Crystal & Case & Functional & Remark & Surface–adsorbate Al–Ru bond length [Å] \\
\hline
bare RuAl(110) & surface Al atom (bonded to 6 Ru and 4 Al, and to 2 C and Ru of the adsorbate; 0.1 Å below the adsorbate-free surface's top heavy atom) beside reacted tricarbonyl(2,3-dimethylbutadiene)ruthenium (split into C8H10O2Ru (on Al and Ru) and CO (on Ru)), coverage 1.00 per nm² & r2SCAN+rVV10 & other products may be lower & 2.58 \\